First-principles data

gaseous CoO, name: cobalt monoxide
functional: ωB97M-V//ωB97X-D3(BJ)
spin multiplicity of the ground state: 4

gaseous MoOCl(OMe), name: chloro(methoxo)oxomolybdenum
functional: ωB97M-V//ωB97X-D3(BJ)
spin multiplicity of the ground state: 3

gaseous GeS, name: germanium monosulfide
functional: ωB97M-V//ωB97X-D3(BJ)
spin multiplicity of the ground state: 1

gaseous RuH4⁺, rearranged, cation of: ruthenium tetrahydride
functional: ωB97M-V//ωB97X-D3(BJ)
spin multiplicity of the ground state: 2

gaseous Re(OH), name: hydroxorhenium
functional: ωB97M-V//ωB97X-D3(BJ)
spin multiplicity of the ground state: 5

gaseous FCN, name: cyanogen fluoride
functional: ωB97M-V//ωB97X-D3(BJ)
spin multiplicity of the ground state: 1

gaseous MoFCl3⁻, anion of: trichlorofluoromolybdenum
functional: ωB97M-V//ωB97X-D3(BJ)
spin multiplicity of the ground state: 4

gaseous MnCl(CO)3⁺, cation of: tricarbonylchloromanganese
functional: ωB97M-V//ωB97X-D3(BJ)
spin multiplicity of the ground state: 6

gaseous RhI3⁺, rearranged, cation of: rhodium triiodide
functional: ωB97M-V//ωB97X-D3(BJ)
remark: a ground state's spin is unsure
spin multiplicity of the ground state: 2

gaseous MoCl3(NCMe), name: (acetonitrile)trichloromolybdenum
functional: ωB97M-V//ωB97X-D3(BJ)
spin multiplicity of the ground state: 4

gaseous BCl(NMe2)⁻, anion of: chloro(dimethylamido)boron
functional: ωB97M-V//ωB97X-D3(BJ)
spin multiplicity of the ground state: 1

gaseous Rh(C2H4)2(acac), acac: acetylacetonate
functional: ωB97M-V//PBE0-D3(BJ)
ground-state spin multiplicity: 1

gaseous Rh(NH3)⁻, anion of: amminerhodium
functional: ωB97M-V//ωB97X-D3(BJ)
remark: more diffuse functions might bind the anion more; the ion is at best metastable
spin multiplicity of the ground state: 3

gaseous Ir(SiH3)Cl2
functional: ωB97M-V//ωB97X-D3(BJ)
ground-state spin multiplicity: 3

gaseous CoCl2(SMe2)
functional: ωB97M-V//PBE0-D3(BJ)
ground-state spin multiplicity: 4

gaseous acnac⁺, rearranged, cation of: the neutral radical of the 4-methylamino-3-penten-2-onato ligand
functional: ωB97M-V//ωB97X-D3(BJ)
spin multiplicity of the ground state: 1

gaseous Ru(PMe3), name: (trimethylphosphine)ruthenium
functional: ωB97M-V//ωB97X-D3(BJ)
spin multiplicity of the ground state: 3

gaseous GaMe(NHtBu)⁺, cation of: (tert-butylamido)(methyl)gallium
functional: ωB97M-V//ωB97X-D3(BJ)
spin multiplicity of the ground state: 1

gaseous VCl3(NMe2)⁻, anion of: trichloro(dimethylamido)vanadium
functional: ωB97M-V//ωB97X-D3(BJ)
spin multiplicity of the ground state: 3

gaseous Ni(PMe3), name: (trimethylphosphine)nickel
functional: ωB97M-V//ωB97X-D3(BJ)
remark: a ground state's spin is unsure
spin multiplicity of the ground state: 1

gaseous V(NMe2)⁺, cation of: (dimethylamido)vanadium
functional: ωB97M-V//ωB97X-D3(BJ)
spin multiplicity of the ground state: 4

gaseous Ru(O)H2⁻, anion of: dihydridooxoruthenium
functional: ωB97M-V//ωB97X-D3(BJ)
spin multiplicity of the ground state: 2

gaseous Rh(tfac)3, tfac: trifluoroacetylacetonato
functional: ωB97M-V//PBE0-D3(BJ)
ground-state spin multiplicity: 1

gaseous Rh(CH3C(O)CHC(CH2)O)(C2H4)2
functional: ωB97M-V//ωB97X-D3(BJ)
ground-state spin multiplicity: 2

gaseous HfCp(NH2), name: amido(cyclopentadienyl)hafnium
functional: ωB97M-V//ωB97X-D3(BJ)
remark: spin-contaminated
spin multiplicity of the ground state: 1

gaseous IrCl2I
functional: ωB97M-V//ωB97X-D3(BJ)
ground-state spin multiplicity: 3

gaseous V(NH2)2⁺, cation of: diamidovanadium
functional: ωB97M-V//ωB97X-D3(BJ)
spin multiplicity of the ground state: 3

gaseous PdCl2(tmeda), tmeda: tetramethylethylenediamine
functional: ωB97M-V//PBE0-D3(BJ)
ground-state spin multiplicity: 1

gaseous Mo(PhEt)(CO)2⁻, anion of: dicarbonyl(ethylbenzene)molybdenum
functional: ωB97M-V//ωB97X-D3(BJ)
spin multiplicity of the ground state: 2

gaseous AsMe⁻, anion of: methylarsenic
functional: ωB97M-V//ωB97X-D3(BJ)
spin multiplicity of the ground state: 2

gaseous Fe(CO)3(NMe3)⁺, cation of: tricarbonyl(trimethylamine)iron
functional: ωB97M-V//ωB97X-D3(BJ)
remark: a ground state's spin is unsure
spin multiplicity of the ground state: 4

gaseous Mg(NH2)⁻, anion of: amidomagnesium
functional: ωB97M-V//ωB97X-D3(BJ)
spin multiplicity of the ground state: 1